half-Heusler ZrNiGe [F-43m], B substituting for Ge, 1 in 8 by HSE06 -> computed largest gap near E$_{F}$ 0.737 eV, computed electronic gap between occupied and empty levels 0.000 eV
(11-20) ReZnF$_{6}$ surface [R-3, rhombohedral], film 5.2 angstroms in thickness by r²SCAN -> highest spin magnetic moment among all atomic sites 1.628 μ_B
AgPd$_{2}$S$_{3}$ [P-3m1, trigonal], Cl replacing S, substitution level 1/18 by PET-MAD-S 1.6 (machine-learned potential) -> substitutional energy -0.48 eV
RuMnCaSi$_{2}$ [I-4m2, tetragonal] by PBEsol (remark: without LO-TO splitting) -> highest optical phonon frequency at Γ 384 cm⁻¹